Calculated properties

Compound & Space group & Case & Method & Remark & Result \\
\hline
In$_{2}$AlN$_{2}$P & P3m1, no. 156 & - & AM05 & - & electronic DOS in a window of about ±0.4 eV centered on the Fermi energy 0.070 states/eV per atom \\
WMoS$_{2}$Te$_{2}$ & P3m1, no. 156 & neutral point defect $\mathrm{Mo_{Te}}$ (next to 3 Mo), 24-atom supercell, referenced to the pure elements & PET-OMat-S (machine-learned potential) & doubtful: it includes the strain energy of another functional's geometry & defect formation enthalpy ΔH$_{f}$ 3.61 eV \\
zinc-blende gallium bismuthide & - & - & r2SCAN+SOC & - & electronic DOS in a window of about ±0.4 eV centered on the Fermi energy 0.107 states/eV per atom \\
Nb$_{2}$W$_{2}$Se$_{5}$Te$_{3}$ & P3m1, no. 156 & point defect $\mathrm{I_{Te}}$ (site 1 of 3), sublattice concentration 1/9 & r2SCAN+rVV10 & doubtful: the average over energy may be far from the value at the Fermi level itself, and can even change the other way & electronic DOS in a window of about ±0.4 eV centered on the Fermi energy 0.454 states/eV per atom \\
Hf$_{2}$ZrTiO$_{8}$ & Pm, no. 6 & neutral point defect $\mathrm{V_{O}}$ (next to 1 Hf and 2 Zr), 24-atom supercell & DFT (PBEsol) & - & mean outward relaxation of the nearest neighbours around the defect -0.005 Å; largest host-atom relaxation distance 0.114 Å \\
In$_{2}$Ga$_{2}$Se$_{3}$Te & P3m1, no. 156 & point defect $\mathrm{Si_{Ga}}$ (site 2 of 2), sublattice concentration 1/8 & PBE+D3(BJ) & - & unit-cell parameter a 3.980 Å; unit-cell parameter c 16.31 Å; average bond length at the dopant site (4 nearest neighbors) 2.458 Å; relative change in mean atomic volume 0.133 % \\
TiMoAl$_{6}$ & C2/m, no. 12 & - & r2SCAN meta-GGA & - & unit-cell parameter a 9.236 Å; length of lattice vector b 3.776 Å; unit-cell parameter c 7.627 Å \\
GaBAl$_{4}$N$_{6}$ & Cm, no. 8 & - & DFT (PBE) & - & mean nearest-neighbour (NN) distance of gallium for a coordination number of 4 1.921 Å; mean nearest-neighbour (NN) distance of boron for a coordination number of 4 1.711 Å \\
ordered Mg$_{0.5}$Zn$_{0.5}$O(11$\bar{2}$0) slab & R$\bar{3}$m, no. 166 & 7.5 Å thick & DFT (PBE) & doubtful: it includes the strain energy of another functional's geometry & surface energy per unit area 1.73 J/m² \\
ordered Sb$_{4}$Te$_{1.5}$Se$_{1.5}$ & C2/m, no. 12 & - & DFT (PBEsol) & doubtful: it includes the strain energy of another functional's geometry & E$_{f}$ -0.11 eV per atom \\
Ti$_{2}$HfCN$_{2}$ & P$\bar{3}$m1, no. 164 & point defect $\mathrm{Mo_{Ti}}$, sublattice concentration 1/8 & DFT-LDA & - & electronic DOS in a window of about ±0.4 eV centered on the Fermi energy 0.303 states/eV per atom \\
PtPdSi(100) slab & I$\bar{4}$m2, no. 119 & 8.1 Å thick & DFT (PBEsol) & - & work function Φ 5.07 eV \\